DFT results

Cu9Si12CO32F6 (P-1, no. 2), temperature: 300 by self-consistent phonons (a learned potential corrected by r2SCAN+U+rVV10, on DFT's structure as the potential relaxed it when warm) => static frequency of the softest supercell mode at 300 K from SCPH with a machine-learned potential corrected to r2SCAN+U 54 cm^-1, SCPH static frequency of the lowest cell-doubling mode at 300 K with a machine-learned potential corrected to r2SCAN+U 54 cm^-1, static phonon frequency ω of the lowest-lying optical Γ mode at 300 K via SCPH with an r2SCAN+U-corrected ML force field 68 cm^-1, anharmonicity score at 300 K with quantum zero-point motion (SCPH with an r2SCAN+U-corrected potential) 0.23, volume V at 300 K (SCPH, r2SCAN+U-corrected MLIP) 12.64 Å³/atom, F_vib at 300 K (SCPH, r2SCAN+U-corrected MLIP) 66.3 meV/atom